Calculated properties

| formula | case | functional | remark | result |
|---|---|---|---|---|
| La on Hf's site in a stack of amorphous HfO2 and amorphous SiO2 between TiN(001) electrodes with 1.7 more O per nm² | 2.9 Å from the electrode surface plane at interface 1 (a-HfO2), coordinated by 1 N + 6 O, 8.6×10¹³ cm⁻² | HSE | one site in one model | number of electrons transferred from the defect to the electrode (Bader) -0.50; net atomic charge of La from Bader analysis 2.13 e |
| La on Si's site in a stack of amorphous SiO2 between Mo(110) electrodes with 1.8 more O per nm² | 7.2 Å from the electrode's outer plane at interface 1, in the amorphous SiO2, at a site bonded to 4 O, 8.9×10¹³ per cm² | LAK | one site in one model | number of electrons transferred from the defect to the electrode (Bader) 0.07; net atomic charge of La from Bader analysis 2.24 e |
| O vacancy in a stack of monoclinic HfO2(010) sandwiched between TiN(001) electrodes | monoclinic HfO2 region, 4.3 Å away from the last atomic plane of the electrode at interface 1, bonded to 3×Hf, 9.4×10¹³ cm⁻² | r²SCAN | one site in one model | number of electrons transferred from the defect to the electrode (Bader) -0.02; shortest Hf–Hf interatomic distance across the vacancy 3.46 Å |
| H on O's site in a stack of amorphous HfO2 between Pt(111) electrodes | 1.9 Å from the electrode's outer plane at interface 1, at a site bonded to 2 Hf + 1 Pt, 9.9×10¹³ per cm² | GGA-PBEsol | one site in one model; the defect moves or rebonds away from this site | number of electrons transferred from the defect to the electrode (Bader) 1.30; net atomic charge of H from Bader analysis 0.54 e |
| Ti replacing Zr in the TiN(001)/m-ZrO2(010)/TiN(001) MIM stack | 2.0 Å from the outermost electrode layer at interface 1, site with 1 N + 6 O nearest neighbours, areal density 9.2×10¹³ cm⁻² | GGA-PBEsol | one site in one model | number of electrons transferred from the defect to the electrode (Bader) -0.24; net atomic charge of Ti from Bader analysis 2.01 e |
| O_i in W(001)/o-Hf0.5Zr0.5O2/W(001) | 6.6 Å from the electrode's outer plane at interface 1, in the orthorhombic Hf0.5Zr0.5O2, 7.5×10¹³ per cm² | HSE | one site in one model; the defect moves or rebonds away from this site | number of electrons transferred from the defect to the electrode (Bader) -0.91; O–Hf bond length, the shortest bond of the O atom 2.14 Å; net atomic charge of O from Bader analysis -1.41 e |
| C_O substitutional defect in the W(110)/m-HfO2(010)/W(110) heterostructure | 1.4 Å from the outermost electrode layer at interface 1, site with 1 Hf + 2 W nearest neighbours, areal density 9.4×10¹³ cm⁻² | r²SCAN | one site in one model; the defect moves or rebonds away from this site | number of electrons transferred from the defect to the electrode (Bader) -0.49; C–W bond length, the shortest bond of the C atom 2.09 Å; net atomic charge of C from Bader analysis -1.78 e |
| N-for-O substitution in the amorphous HfO2 layer of an Ru(0001)-electrode stack | 1.4 Å from the outermost electrode layer at interface 1, site with 3 Hf + 1 Ru nearest neighbours, areal density 10.5×10¹³ cm⁻² | GGA-PBEsol | one site in one model; the defect moves or rebonds away from this site | number of electrons transferred from the defect to the electrode (Bader) -0.14; net atomic charge of N from Bader analysis -1.26 e |